[r2SCAN+SOC] C16H12O2S2 [P2_1/c, #14]: energy separation of the spin-split valence bands = 0.00 meV, coefficient α of the SOC-induced valence-band spin splitting = 0.00 eV Å, spin splitting of the conduction band = 0.00 meV, conduction band spin splitting parameter αc = 0.00 eV Å
[r2SCAN+U] Cu2InIrO6 [C2/c]: largest sphere-integrated spin magnetisation = 0.44 μ_B, energy difference E_non-AM − EAM between the most stable non-altermagnetic and altermagnetic orders = -17 meV per magnetic atom
[r2SCAN+rVV10] Ba2Pd2Bi [C2/c, #15]: σ_abs/V for a small spherical nanoparticle in water at λ = 400–700 nm = 17 μm²/μm³, σ_abs/V for a small spherical nanoparticle in water at λ = 700–1350 nm = 6.2 μm²/μm³
[DFT (r2SCAN)] EuBe13 [Fm-3c, #226]: σ_abs/V for a small spherical nanoparticle in water at λ = 400–700 nm = 17 μm²/μm³, σ_abs/V for a small spherical nanoparticle in water at λ = 700–1350 nm = 5.4 μm²/μm³
[r2SCAN+rVV10] Fr3Hg2Cl7 [I4/mmm, #139]: electron band mass = 0.45 m_e
[r2SCAN+rVV10] Ga2RuBr8 [C2/m, #12]: formation enthalpy = -0.7 eV/atom
[DFT (r2SCAN)] MnAs2 [C2/m, #12]: minimum manganese–arsenic bond distance d_min = 2.54 Å
[DFT (r2SCAN)] W3Mo [Cm, #8]: average Bader charge of W = -0.05 e, average Bader charge of Mo = 0.14 e